formula & symmetry & method & remark & extinction coefficient at 193 nm \\
\hline
ZrTi3O8 & Pm & DFT (r2SCAN) & doubtful: two programs disagree under PBEsol & 1.083 \\